Computed values

Compound	Space group	Case	Theory	Lowest optical phonon frequency at Γ (imaginary shown as negative) [cm-1]
Zr2MoCu	P4/mmm	on the lattice of Zr2MoAu	MACE-MPA-0 (machine-learned potential)	74.00
LiCdAs	P63mc	-	PBEsol	52.93